We ran r²SCAN on NaHSeO4 [P2_1/c] and found that its rms displacement of Se along the a axis at 298 K is 0.110 Å, its rms displacement u_rms of Se along [010] at T = 298 K is 0.110 Å, its rms displacement of Se along c at 298 K is 0.114 Å, its rms displacement of O along the a axis at 298 K is 0.142 Å, its rms displacement u_rms of O along [010] at T = 298 K is 0.137 Å and its rms displacement of O along c at 298 K is 0.144 Å.
We ran r2SCAN+rVV10 on Ba2FeS3 [Pnma] (remark: without LO-TO splitting) and found that its highest Γ-point phonon frequency is 334 cm-1.
When p-type transport in Pb2ZrTiO6 [I4mm] is calculated with r2SCAN with spin–orbit coupling, the Seebeck coefficient S at T = 600 K and doping concentration 1e+18 cm⁻³ is 586 μV K⁻¹, the Seebeck coefficient S at T = 600 K and doping concentration 1e+19 cm⁻³ is 388 μV K⁻¹, the Seebeck coefficient S at T = 600 K and doping concentration 1e+20 cm⁻³ is 200 μV K⁻¹ and the Seebeck coefficient S at T = 600 K and doping concentration 1e+21 cm⁻³ is 71 μV K⁻¹.
When Zn2InPN4 [Pmn2_1] is calculated with r²SCAN, the ε_∞ is 5.42, the phonon contribution to the static permittivity is 5.36, the optical index n is 2.33, the birefringence Δn is 0.075, the electronic zero-frequency reflectivity R(0) is 0.159 and the electronic polarisability is 13.1 Å³ per formula unit.
When Tl3PO4 [P6_3] is calculated with r²SCAN (remark: signs depend on the cell's orientation), the clamped-ion electro-optic coefficient r33 is 2.37 pm/V, the clamped-ion electro-optic coefficient r51 is -0.59 pm/V, the clamped-ion electro-optic coefficient r13 is -0.62 pm/V and the clamped-ion electro-optic coefficient r41 is 0.00 pm/V.
When p-type transport in Cs2Pt [P6_3/mmc] is calculated with r2SCAN with spin–orbit coupling (remark: The undoped crystal's own electrons and holes change the coefficient by 10 μV/K or more up to 10¹⁸ per cm³ at 900 K, and the second set's often at heavier doping and lower temperature too. Those values hang on the gap, and on giving electrons and holes the same relaxation time. HSE06 gives these bands a gap of 2.17 eV; The holes are so heavy that they may hop rather than move in bands, which the calculation assumes), the Seebeck coefficient S at T = 600 K and doping concentration 1e+18 cm⁻³ is 873 μV K⁻¹, the Seebeck coefficient S at T = 600 K and doping concentration 1e+19 cm⁻³ is 675 μV K⁻¹, the Seebeck coefficient S at T = 600 K and doping concentration 1e+20 cm⁻³ is 477 μV K⁻¹ and the Seebeck coefficient S at T = 600 K and doping concentration 1e+21 cm⁻³ is 280 μV K⁻¹.
We ran r²SCAN on M'-ErTaO4 and found that its percentage change in lattice constant a for a volume change of 1% is 0.22, its relative change in lattice constant b (%) for a volume expansion of 1% is 0.57 and its percentage change in lattice constant c for a volume change of 1% is 0.21.
When Sc3AgGa5 [P-62m] is calculated with r²SCAN, the temperature coefficient of resistivity at room temperature is 0.36 % per K, the ρ(77 K) is 11 μΩ·cm, the electrical resistivity ρ at room temperature of a 8 nm wire oriented along the most favourable of the three axes is 80 μΩ·cm, the current-weighted average electron MFP ⟨ℓ⟩ at room temperature is 3.8 nm, the Drude lifetime τ_D at room temperature is 7.5 fs and the electron thermal conductivity k_e at room temperature (WF law) is 11 W/m-K.
When CaCoOS [P6_3mc] is calculated with r2SCAN and HSE06, the ε_s is 9.6.
When p-type transport in ordered Cd0.5Zn0.5S [I-42d] is calculated with r2SCAN with spin–orbit coupling, the maximum S²σ/τ at room temperature is 17 ×10¹⁰ W/(m K² s), the maximum S²σ/τ at 600 K is 47 ×10¹⁰ W/(m K² s) and the maximum S²σ/τ at 900 K is 80 ×10¹⁰ W/(m K² s).
When GeSe2 [Fdd2] is calculated with r2SCAN+rVV10, the phonon cut-off frequency ν_max is 328 cm-1, the highest zone-center longitudinal optical phonon frequency is 328 cm-1, the arithmetic mean of the phonon frequencies is 160 cm-1, the Debye characteristic temperature from the first moment of the phonon spectrum is 306 K, the width of the largest phonon bandgap is 35 cm-1 and the phonon zero-point energy E_ZP is 29.7 meV atom⁻¹.
We ran r2SCAN+rVV10 on Cd3AsI2Br [Pm] (absolute temperature 300 K) and found that its median free path of the heat carriers is 9.7 nm, its median v_g of heat-carrying phonons is 1.0 km s⁻¹ and its median lifetime of the phonons responsible for heat conduction is 9.0 ps.
We ran r²SCAN on Na2CuF4 [P2_1/c] and found that its F_vib(50 K) is 45 meV atom⁻¹, its F_vib(100 K) is 43 meV atom⁻¹, its F_vib(200 K) is 31 meV atom⁻¹, its F_vib(298 K) is 9 meV atom⁻¹, its F_vib(600 K) is -99 meV atom⁻¹ and its F_vib(1000 K) is -300 meV atom⁻¹.
When β-La2WO6 [P2_12_12_1] (absolute temperature 300 K) is calculated with r²SCAN, the median free path of the heat carriers is 2.2 nm, the median v_g of heat-carrying phonons is 1.3 km s⁻¹ and the median lifetime of the phonons responsible for heat conduction is 1.7 ps.
When LaMo3(BO3)4 [R32] (absolute temperature 600 K) is calculated with r2SCAN+U, the κ_L is 1.8 W/m-K, the isotopically pure lattice thermal conductivity is 1.8 W/m-K, the lattice thermal conductivity κ_L for 100 nm grains is 1.6 W/m-K, the lattice component of thermal diffusivity is 0.56 mm²/s, the volumetric heat capacity at constant volume is 3.11 MJ/(m³ K) and the mode-heat-capacity-weighted average anharmonic linewidth as a percentage of frequency is 5.4.
When SrLa2Zn6 [P6/mmm] is calculated with r²SCAN, the percentage change in lattice constant a for a volume change of 1% is 0.17 and the percentage change in lattice constant c for a volume change of 1% is 0.67.